Lu3 N2 O3 Sc1 [Cm, #8] by hybrid DFT (HSE06) (remark: doubtful: it includes the strain energy of another functional's geometry) -> formation energy referenced to the C2/m phases of Lu4N2O3 and Sc4N2O3 5.710 meV atom⁻¹